First-principles data

With N12, we obtain for neutral Al on the Ti site ($\mathrm{Al_{Ti}}$) in TiMo$_5$Al$_2$ in No. 115 (supercell size: 32 atoms) a D(E) averaged from about 0.4 eV below to about 0.4 eV above E$_F$ of 0.640 states/eV per atom.
With r2SCAN-L, we obtain for Zr$_5$Pb$_3$O in No. 193 a D(E) averaged from about 0.4 eV below to about 0.4 eV above E$_F$ of 0.554 states/eV per atom.
With LDA (VWN), we obtain for Mg$_2$Au$_9$ in No. 2 a D(E) averaged from about 0.4 eV below to about 0.4 eV above E$_F$ of 0.279 states/eV per atom.
Calculations on As incorporated on the Sb sublattice ($\mathrm{As_{Sb}}$) in CaPtSb in No. 62 (doped with 25% arsenic) with BEEF-vdW yield a D(E) averaged from about 0.4 eV below to about 0.4 eV above E$_F$ of 0.427 states/eV per atom.